Ag1 Ca2 O6 Te1 (P1, triclinic) / r²SCAN / mean Bader charge (Ag): 1.02 e / mean Bader charge (Ca): 1.62 e / mean Bader charge (Te): 3.37 e / mean Bader charge (O): -1.27 e
rock-salt LaO (Fm-3m, cubic) / r²SCAN / mean Bader charge (La): 1.49 e / mean Bader charge (O): -1.49 e
calcium scandium telluride (CaSc2Te4) (Imma, orthorhombic) / r2SCAN+rVV10 / mean Bader charge (Ca): 1.45 e / mean Bader charge (Sc): 1.71 e / mean Bader charge (Te): -1.22 e
intermetallic Y2NiIr2 (Immm, orthorhombic) / r²SCAN / mean Bader charge (Y): 1.69 e / mean Bader charge (Ni): -0.30 e / mean Bader charge (Ir): -1.54 e
lanthanum rhodium phosphide (La4Rh8P9) (Cmcm, orthorhombic) / r²SCAN / mean Bader charge (La): 1.62 e / mean Bader charge (Rh): -0.31 e / mean Bader charge (P): -0.44 e
Mg8Pt2Au (Immm) / r²SCAN / mean Bader charge (Mg): 1.50 e / mean Bader charge (Pt): -4.13 e / mean Bader charge (Au): -3.71 e
intermetallic YSc2In3 (P4/mmm, tetragonal) / r²SCAN / mean Bader charge (Y): 1.34 e / mean Bader charge (Sc): 1.33 e / mean Bader charge (In): -1.33 e
Ti2MnFe (P4/mmm) / r²SCAN / mean Bader charge (Ti): 1.14 e / mean Bader charge (Mn): -1.00 e / mean Bader charge (Fe): -1.27 e
intermetallic La2Co2Cu (Immm, orthorhombic) / r²SCAN / mean Bader charge (La): 1.13 e / mean Bader charge (Co): -0.77 e / mean Bader charge (Cu): -0.72 e
lithium europium bromide (LiEuBr4) (I41/a, tetragonal) / r2SCAN+rVV10 / mean Bader charge (Li): 0.90 e / mean Bader charge (Eu): 1.86 e / mean Bader charge (Br): -0.69 e
yttrium cobalt germanide (Y6Co2Ge) (Immm, orthorhombic) / r²SCAN / mean Bader charge (Y): 1.11 e / mean Bader charge (Co): -2.15 e / mean Bader charge (Ge): -2.35 e
RbK4AuP2 (P63/mmc) / r2SCAN+rVV10 / mean Bader charge (Rb): 0.73 e / mean Bader charge (K): 0.73 e / mean Bader charge (Au): -0.70 e / mean Bader charge (P): -1.47 e
bismuth scandium oxide (BiScO3) (R-3, rhombohedral) / r²SCAN / mean Bader charge (Bi): 1.91 e / mean Bader charge (Sc): 2.09 e / mean Bader charge (O): -1.33 e
CCl4 phase III / r2SCAN+rVV10 / mean Bader charge (C): 0.52 e / mean Bader charge (Cl): -0.13 e
intermetallic TaPd6Ag3 (P21/m, monoclinic) / r²SCAN / mean Bader charge (Ta): 1.64 e / mean Bader charge (Pd): -0.32 e / mean Bader charge (Ag): 0.09 e
Bi6 O15 P2 Zn1 (C2, monoclinic) / r²SCAN / mean Bader charge (Bi): 2.00 e / mean Bader charge (Zn): 1.35 e / mean Bader charge (P): 3.85 e / mean Bader charge (O): -1.40 e
C5H9Al3FN2O12P3 (P-1, triclinic) / r2SCAN+rVV10 / mean Bader charge (N): -1.33 e / mean Bader charge (H): 0.12 e / mean Bader charge (Al): 2.61 e / mean Bader charge (C): 0.50 e / mean Bader charge (P): 3.92 e / mean Bader charge (O): -1.63 e
intermetallic LaPtAl3 (Pnma, orthorhombic) / r²SCAN / mean Bader charge (La): 1.25 e / mean Bader charge (Pt): -4.24 e / mean Bader charge (Al): 1.00 e
cerium iridium antimonide (CeIrSb) (Pnma, orthorhombic) / r²SCAN / mean Bader charge (Ce): 1.51 e / mean Bader charge (Ir): -1.39 e / mean Bader charge (Sb): -0.12 e
strontium copper silicide (Sr2CuSi) (R3m, rhombohedral) / r2SCAN+rVV10 / mean Bader charge (Sr): 0.91 e / mean Bader charge (Cu): -0.63 e / mean Bader charge (Si): -1.19 e
Tb4N2Te3 (Pnna) / r2SCAN+rVV10 / mean Bader charge (Tb): 1.86 e / mean Bader charge (N): -1.78 e / mean Bader charge (Te): -1.29 e
H1 O1 Rb1 (Cmc21, orthorhombic) / r²SCAN / mean Bader charge (Rb): 0.84 e / mean Bader charge (O): -1.37 e / mean Bader charge (H): 0.53 e
calcium lanthanum indium oxide (CaLa2InO) (P4/mmm, tetragonal) / r2SCAN+rVV10 / mean Bader charge (Ca): 1.26 e / mean Bader charge (La): 1.17 e / mean Bader charge (In): -2.09 e / mean Bader charge (O): -1.50 e
strontium gold nitride (Sr8Au2N) (C2/m, monoclinic) / r2SCAN+rVV10 / mean Bader charge (Sr): 0.83 e / mean Bader charge (Au): -2.31 e / mean Bader charge (N): -2.06 e
As1 F1 O4 Th1 (C2/m, monoclinic) / r²SCAN / mean Bader charge (Th): 2.97 e / mean Bader charge (As): 2.89 e / mean Bader charge (O): -1.27 e / mean Bader charge (F): -0.78 e
Ti6RhC4 (Cmcm) / r²SCAN / mean Bader charge (Ti): 1.61 e / mean Bader charge (Rh): -1.92 e / mean Bader charge (C): -1.93 e
calcium magnesium antimonide (CaMg14Sb) (Amm2, orthorhombic) / r²SCAN / mean Bader charge (Ca): 1.18 e / mean Bader charge (Mg): 0.15 e / mean Bader charge (Sb): -2.46 e
intermetallic Y2AuIn3 (Pmm2, orthorhombic) / r²SCAN / mean Bader charge (Y): 1.57 e / mean Bader charge (Au): -1.34 e / mean Bader charge (In): -0.60 e
calcium tungsten boride (CaWB4) (Pbam, orthorhombic) / r²SCAN / mean Bader charge (Ca): 1.36 e / mean Bader charge (W): 0.97 e / mean Bader charge (B): -0.58 e
thallium nickel bromide (TlNiBr3) (Pnma, orthorhombic) / r2SCAN+U+rVV10 / mean Bader charge (Tl): 0.69 e / mean Bader charge (Ni): 1.02 e / mean Bader charge (Br): -0.57 e
Mg2TiSn (P4/mmm) / r²SCAN / mean Bader charge (Mg): 1.35 e / mean Bader charge (Ti): -0.08 e / mean Bader charge (Sn): -2.61 e
Bi3 Cl1 O4 (C2/c, monoclinic) / r²SCAN / mean Bader charge (Bi): 1.91 e / mean Bader charge (O): -1.24 e / mean Bader charge (Cl): -0.79 e